Computed values

According to PBEsol on r2SCAN geometries, interstitial O (1.8 Å into the amorphous HfO2 from the electrode's outer plane; nearest its centre are O at 0.0 Å, Al at 1.8 Å and Hf at 2.0 Å) in a stack of amorphous HfO2 between Ti3AlC(001) electrodes (remark: atoms' shifts narrowly missed their lab check; one small model of the interface; the stack's own moments are left out) has an initial-state Ti 2p binding-energy shift caused by the defect (one atom 3.6 Å from the defect's centre) of -0.02 eV, an initial-state Hf 4f binding-energy shift caused by the defect (one atom 3.7 Å from the defect's centre) of 0.15 eV and an initial-state Ti 2p binding-energy shift caused by the defect (one atom 3.8 Å from the defect's centre) of 0.02 eV.